First-principles data

crystal  space group  case  functional  remark  result
Ba2SrNBi  P4/mmm  neutral point defect Vac_Sr, cell size N_atoms = 30  HSEsol  doubtful  net spin moment of the cell 2 μB
AgCaAsO4  Cmcm  point defect Si_As, site fraction 1/4  GGA-PBEsol  doubtful  net spin moment of the cell 0.131 μB; largest spin moment on one atom 0.023 μB
IrRb2CsO4  I-4m2  point defect S_O, site fraction 1/16  r²SCAN  -  net spin moment of the cell 8 μB; largest spin moment on one atom 0.786 μB
zinc indium selenide  P-42m  neutral point defect Vac_Zn, cell size N_atoms = 28  r2SCAN+D3(BJ)-ATM  -  net spin moment of the cell 2 μB; largest spin moment on one atom 0.345 μB
K2P2O5F2  C2/c  point defect Si_P, site fraction 1/8  r²SCAN  -  net spin moment of the cell 1 μB; largest spin moment on one atom 0.426 μB
AlIn2PAs2  P1  point defect Si_Al (next to 4 As), site fraction 1/4  r²SCAN  doubtful  net spin moment of the cell 0.274 μB; largest spin moment on one atom 0.047 μB
sodium manganese pyrophosphate  P-1  point defect Ag_Na (5-fold site), site fraction 1/8  r2SCAN+rVV10  -  net spin moment of the cell 20 μB; largest spin moment on one atom 4.438 μB
Mg3MoO6  R3  Sb substituting for Mg (site 1 of 3), 1 in 21  r2SCAN+D3(BJ)-ATM  -  net spin moment of the cell 3 μB; largest spin moment on one atom 0.539 μB